GaAlSb2 [P3m1, #156]; HSE06@PBE; calculated Eg^dir: 0.756 eV
CoWP [Pnma, #62], substitutional hafnium on the tungsten site, on 1 of 8 sublattice sites; DFT (r2SCAN); substitution energy: -2.0 eV